Calculated properties

Ni2Co3Cr (C2/m); r2SCAN meta-GGA; mean atoms-in-molecules (AIM) basin volume for Cr 9.8 Å³; mean atoms-in-molecules (AIM) basin volume for Co 11.2 Å³; mean atoms-in-molecules (AIM) basin volume for Ni 11.4 Å³
Ir2Sc6O (P2_1/c); r2SCAN meta-GGA; mean atoms-in-molecules (AIM) basin volume for Sc 12.5 Å³; mean atoms-in-molecules (AIM) basin volume for Ir 37.6 Å³; mean atoms-in-molecules (AIM) basin volume for O 12.6 Å³
C16H16Au2Cl4CuN10 (C2/m); r2SCAN+rVV10; mean atoms-in-molecules (AIM) basin volume for Cu 9.3 Å³; mean atoms-in-molecules (AIM) basin volume for Au 19.9 Å³; mean atoms-in-molecules (AIM) basin volume for C 10.4 Å³; mean atoms-in-molecules (AIM) basin volume for N 19.4 Å³; mean atoms-in-molecules (AIM) basin volume for H 6.3 Å³; mean atoms-in-molecules (AIM) basin volume for Cl 32.2 Å³
Cd2Ba2O2TeS (P3m1); r2SCAN+rVV10; mean atoms-in-molecules (AIM) basin volume for Ba 27.0 Å³; mean atoms-in-molecules (AIM) basin volume for Cd 21.1 Å³; mean atoms-in-molecules (AIM) basin volume for O 18.4 Å³; mean atoms-in-molecules (AIM) basin volume for Te 41.0 Å³; mean atoms-in-molecules (AIM) basin volume for S 30.5 Å³
PdRu2Ta (P4/mmm); r2SCAN meta-GGA; mean atoms-in-molecules (AIM) basin volume for Ta 12.4 Å³; mean atoms-in-molecules (AIM) basin volume for Ru 15.5 Å³; mean atoms-in-molecules (AIM) basin volume for Pd 15.3 Å³
Li2PbMgO4 (I-4m2); r2SCAN meta-GGA; mean atoms-in-molecules (AIM) basin volume for Li 3.2 Å³; mean atoms-in-molecules (AIM) basin volume for Pb 13.1 Å³; mean atoms-in-molecules (AIM) basin volume for Mg 4.7 Å³; mean atoms-in-molecules (AIM) basin volume for O 14.8 Å³
TlAlSe2 (C2/c); r2SCAN+rVV10; mean atoms-in-molecules (AIM) basin volume for Tl 30.9 Å³; mean atoms-in-molecules (AIM) basin volume for Al 6.1 Å³; mean atoms-in-molecules (AIM) basin volume for Se 36.9 Å³
Os2PrSi2 (I4/mmm); r2SCAN meta-GGA; mean atoms-in-molecules (AIM) basin volume for Pr 18.8 Å³; mean atoms-in-molecules (AIM) basin volume for Os 21.7 Å³; mean atoms-in-molecules (AIM) basin volume for Si 12.9 Å³